Calculated properties

formula	system	theory	remark	shortest O–Hf bond length [Å]	largest bonded O–Hf distance [Å]	r(O_surf–Si_ads) [Å]
bare m-HfO2(001) surface	surface O atom (bonded to 2 Hf, and to Si of the adsorbate; 0.1 Å above the adsorbate-free surface's top heavy atom) beside reacted SiF4 (split into F3Si (on Hf and O) and F (on Hf)), areal coverage of 0.95 per square nanometer	r2SCAN+rVV10	the surface is metastable, as it has a lower form; other products may be lower	2.11	2.35	1.59